Simulation summary

H2 on clean Rh(111) (molecular adsorbate, areal density 1.01 nm⁻²) was studied in rev-vdW-DF2 (remark: partly dissociated, with a bond stretched by over 18%; at best metastable, as a reacted form is lower in r2SCAN+rVV10), where its shortest bond from adsorbate H to surface Rh equals 1.67 Å.